Calculated properties

compound	symmetry	case	method	remark	result	measured
Ba2GaTaO6	#166	-	r²SCAN	-	ρ 7.80 g/cm^3; decomposition energy (negative if stable) 23 meV per atom; cohesive energy Ec 6.18 eV/atom	-
KAgO	#139	-	PBE	-	ρ 3.91 g/cm^3; cohesive energy Ec 2.98 eV/atom	KAgO (tetragonal, I-4): density 4.04 g/cm³ (X-ray density)
LiPrMg4Bi4	#156	-	r²SCAN	4f levels left out	calculated E_gap 0.22 eV	-
CsLiMn2As2	#129	-	HSE06	-	Eg^HSE06 1.54 eV	-
GdHS	#187	-	PBE	-	net spin moment 0.00 μB per atom	-
Mn2ZnGa	#123	-	PBE	-	atomic volume 13.4 A^3/atom	-
NbBr3Cl	Cc	no spin	r2SCAN+D4	-	enthalpy of formation -1.16 eV/atom	-
Y4SbO4Br	Cmmm	-	HSE06	-	calculated E_gap 2.03 eV	-